Calculated properties

At the r²SCAN level, CaCdBi2 (space group I4/mmm, No. 139) (remark: another defect is cheaper) shows an energy of the cheapest swap of two unlike atoms of 1.34 eV.
At the r²SCAN level, MgZn2-type HfAl2 shows an energy of the cheapest swap of two unlike atoms of 2.81 eV.
At the r2SCAN+rVV10 level, Sr19Al9N9 (space group C2/m, No. 12) shows an energy of the cheapest swap of two unlike atoms of -1.95 eV.
At the r2SCAN+rVV10 level, Zr4As3 (space group I-43d, No. 220) shows an energy of the cheapest swap of two unlike atoms of 5.08 eV.
At the r²SCAN level, SrGaN (space group P4/nmm, No. 129) shows an energy of the cheapest swap of two unlike atoms of 2.83 eV.
According to r2SCAN+rVV10, defect chalcopyrite HgAl2Te4 has an energy of the cheapest swap of two unlike atoms of 0.39 eV.
At the r2SCAN+rVV10 level, HgIn2Se4 (space group I-4) shows an energy of the cheapest swap of two unlike atoms of 0.22 eV.
According to r²SCAN, CaCd2As2 (space group P-3m1, No. 164) has an energy of the cheapest swap of two unlike atoms of 1.62 eV.
At the r²SCAN level, Tc7Fe3 (space group P21, No. 4) shows an energy of the cheapest swap of two unlike atoms of 0.09 eV.
At the r²SCAN level, Mn10Ge3Si3 (space group P-62m) shows an energy of the cheapest swap of two unlike atoms of -0.09 eV.
At the r²SCAN level, SrMg9Ag2 (space group I41/amd) shows an energy of the cheapest swap of two unlike atoms of 0.34 eV.
At the r²SCAN level, Cu2MgIn2S5 (space group C2221, No. 20) (elements: metals) shows an energy of the cheapest swap of two unlike atoms of 0.28 eV.
At the r2SCAN+rVV10 level, ordered CdTe0.25Se0.75 (space group I-42m, No. 121) (elements: metals) shows an energy of the cheapest swap of two unlike atoms of 3.82 eV.
According to r²SCAN, ZnHfN2 (space group Pna21) (elements: metals) has an energy of the cheapest swap of two unlike atoms of 0.79 eV.
According to r²SCAN, Fe2CoPdPt4 (space group P4mm, No. 99) has an energy of the cheapest swap of two unlike atoms of -0.49 eV.
According to r²SCAN, Lu5Pd2Bi (space group I4/mcm, No. 140) has an energy of the cheapest swap of two unlike atoms of 1.03 eV.
At the r²SCAN level, ZnBe2Te3 (space group Cc) shows an energy of the cheapest swap of two unlike atoms of 0.05 eV.
According to r²SCAN, D03 triiron silicide has an energy of the cheapest swap of two unlike atoms of 0.88 eV.
At the r²SCAN level, Dy2PbN (space group P63/mmc, No. 194) shows an energy of the cheapest swap of two unlike atoms of 4.46 eV.
At the r²SCAN level, half-Heusler ScRhTe shows an energy of the cheapest swap of two unlike atoms of 5.46 eV.
According to r²SCAN, Ti5Mn7 (space group P-3m1, No. 164) has an energy of the cheapest swap of two unlike atoms of -0.01 eV.
According to r²SCAN, famatinite Cu3SbS4 has an energy of the cheapest swap of two unlike atoms of 1.72 eV.
At the r²SCAN level, Co2ZrAl (space group Fm-3m, No. 225) shows an energy of the cheapest swap of two unlike atoms of 2.13 eV.
At the r2SCAN+rVV10 level, BaIrAs (space group P213, No. 198) shows an energy of the cheapest swap of two unlike atoms of 2.16 eV.